Ba2CuCr2F14 in C2/c was studied in r2SCAN+U, where its magnetisation equals 0.13 T.
Within r2SCAN shifted to the HSE06 gap+SOC, CaBiGaB2O7 in Cmm2 is found to have a refractive index at long wavelengths of 1.99, an electronic permittivity of 3.96, a refractive index at 589 nm of 2.04, a birefringence at long wavelengths of 0.065, a birefringence at 589 nm of 0.074 and a Abbe number of 26.
KCuZrS3 in Cmcm was studied in r2SCAN, where its field gradient Vzz (K) equals -0.96 ×10²¹ V/m², its field gradient's asymmetry (K) equals 0.98, its quadrupole coupling size (K) equals 1.40 MHz, its highest NQR line (K) equals 0.805 MHz, its field gradient Vzz (Cu) equals 0.70 ×10²¹ V/m² and its field gradient's asymmetry (Cu) equals 0.20.
Within r2SCAN, Mg4Au2Ga3 in P-1 is found to have a volume of 18.9 Å³ per atom.
Cu3MoTe4 in P-43m was studied in HSE06, where its sizes of the largest moments within atomic spheres (Mo) equals 0.89 μB.
Ba3Sb4Se9 in P21/c was studied in r2SCAN+SOC, where its valence spin splitting equals 0.00 meV, its valence spin splitting coefficient α equals 0.00 eV Å, its conduction spin splitting equals 0.00 meV and its conduction spin splitting coefficient α equals 0.00 eV Å.
Ni2PtGe in Cmcm was studied in r2SCAN, where its quadrupole coupling size (Ge) equals 8.66 MHz and its highest NQR line (Ge) equals 1.43 MHz.
Within r2SCAN, CsC4O2N2H3S in C2/m is found to have a field gradient Vzz (Cs) of -5.73 ×10²¹ V/m², a field gradient's asymmetry (Cs) of 0.78, a quadrupole coupling size (Cs) of 0.475 MHz, a highest NQR line (Cs) of 0.095 MHz, a field gradient Vzz (O) of -12.2 ×10²¹ V/m² and a field gradient's asymmetry (O) of 0.91.
ZnSO4 (zinc sulphate) in I-4 was studied in r2SCAN, where its distance to the next valence band equals 0.04 eV.
Within r2SCAN, Co3VSe2S2 in Cmm2 is found to have an electrons per atom (filled shells, S 3p) of 4.6 and a band centre from the valence band top (filled shells, S 3p) of -4.44 eV.
Within r2SCAN, Ag4GaAl8 in Pm is found to have a bulk modulus of 82 GPa.
Within r2SCAN, Pt6Cu5Si in Cmmm (remark: metallic, and in good metals electrons carry most of the heat) is found to have a bulk over shear modulus of 3.36, a longitudinal sound speed of 4.41 km/s, a transverse sound speed of 2.04 km/s, a mean sound speed of 2.30 km/s, a Debye temperature of 288 K and a minimum lattice thermal conductivity of 0.84 W/(m K).
Within r2SCAN, ThCo in Cmcm is found to have a unscreened plasma energy of free electrons of 5.41 eV, a least unscreened plasma energy over polarisations of 4.02 eV, a lowest plasmon of 13.60 eV, a plasmonic quality −ε1/ε2 at 633 nm of 0.02, a sunlight absorbed by an opaque piece of 37 % and a daylight through a 10 nm film of 15 %.
SrCoGe2 in R-3m was studied in r2SCAN, where its interband ε2 (0.5 eV) equals 19, its interband ε2 (0.75 eV) equals 31, its interband ε2 (1 eV) equals 27, its interband ε2 (1.25 eV) equals 21, its interband ε2 (1.5 eV) equals 16 and its interband ε2 (2 eV) equals 8.9.
Within r2SCAN+U, NiPtPoO6 in P42nm is found to have a states at the Fermi level of 0.13 per eV per atom.
Within HSE06, Rb2ZrAs2 in Ibam is found to have a calculated least direct gap of 1.20 eV and a calculated band gap with spin-orbit coupling of 1.19 eV.
Within r2SCAN, Ba2Au4Ga3Ge in P-4m2 is found to have a states at Fermi level with spin-orbit coupling of 0.56 per eV per atom.
Within r2SCAN+rVV10, MgBi in P212121 is found to have a nearest neighbours (Mg–Bi) of 2.92 Å.
Ca2GaIrO6 in P21/c was studied in r2SCAN, where its calculated least direct gap equals 0.27 eV.
Within r2SCAN, ScAu6Zn8 in R-3 is found to have a field gradient Vzz (Sc) of 5.52 ×10²¹ V/m², a field gradient's asymmetry (Sc) of 0.00, a quadrupole coupling size (Sc) of 29.4 MHz and a highest NQR line (Sc) of 6.29 MHz.
Ga(SeH)Se in Pna21 was studied in r2SCAN, where its nearest neighbours (H–Se) equals 1.48 Å and its nearest neighbours (Ga–Se) equals 2.34 Å.
Within HSE06, KTl2VCl5 in Immm is found to have a calculated least direct gap of 3.44 eV and a calculated band gap with spin-orbit coupling of 3.17 eV.
Within HSE06, KTl2UCl6 in C2/m is found to have a sizes of the largest moments within atomic spheres (U) of 2.71 μB.
Within r2SCAN+U, CaMg30FeO32 in P4/mmm is found to have a formation energy of -2.99 eV per atom.